Computed values

When Bi4Fe2CaSr (space group P4mm, No. 99) is calculated with DFT (PBE) (remark: not the ground state), the formation energy is -0.18 eV/atom.
We ran DFT (LDA) on VTaS5 (space group Pm, No. 6) (at 1.5 gigapascals) and found that its volume is 18.8 Å³/atom.
We ran DFT (PBEsol) on NiCo2FeB4 (space group Amm2, No. 38) and found that its volume is 7.7 Å³/atom.
Measurements on ZnTe (cubic, F-43m) find a density of 5.636 g/cm³ (single crystal, 298 K). When zinc telluride (space group P6_422, No. 181) is calculated with DFT (PBE), the density is 6.017 g/cm³, the mean distance to the nearest neighbour is 2.715 Å, the lattice constant a is 4.346 Å, the lattice constant c is 9.768 Å and the shortest distance from Zn to another atom is 2.715 Å.